Calculated properties

When Ba5In (space group P4/mmm) (+1.2% isotropic strain within the (100) plane) is calculated with HSE12, the calculated E_gap is 0.0 eV. When Mn2Ge (space group P63/mmc) is calculated with MS1, the electronic DOS in a window of about ±0.2 eV centered on the Fermi energy is 0.446 states/eV per atom, the near-E_F spin polarization is 22.27 % and the maximum local spin moment is 3.158 μB. When Ni5AlAs (space group P4/mmm) is calculated with BEEF-vdW, the cell volume per atom is 12 A^3/atom. When InTaO4 (space group Cmmm) is calculated with DFT (LDA), the calculated lowest direct band-gap energy E_dir is 2.446 eV.